Calculated properties

| Formula | Space group | Case | Theory | Result |
|---|---|---|---|---|
| TiCoAl<sub>2</sub> | R-3m | (11-20) face, slab thickness = 6.9 Å | r²SCAN+rVV10 | DOS within ~0.2 eV of E<sub>F</sub> 0.689 states/eV per atom; spin polarization around the Fermi energy -11.94 %; maximum local spin moment 1.705 Bohr magnetons |
| SnPt<sub>2</sub>Se<sub>6</sub> | P-31m | 2D sheet, layer count 2 | HSE06+D3 | calculated bandgap 1.96 eV |
| TaRh | P2/m | - | OFR2 | DOS within ~0.2 eV of E<sub>F</sub> 0.937 states/eV per atom |
| Ni2AuSn4 | R-3m | - | DFT (PBEsol) | DOS within ~0.4 eV of E<sub>F</sub> 0.377 states/eV per atom |